Li2BiS3 (P-1) by DFT (r2SCAN) → electron effective mass 0.38 m_e
BiTa7O19 (P6322) by DFT (r2SCAN) → electron effective mass 2.80 m_e
C5H5Br5 (P2_1/c) by r2SCAN+rVV10 → electron effective mass 3.40 m_e
ZrBrCl2 (Amm2) by r2SCAN+rVV10 → electron effective mass 2.30 m_e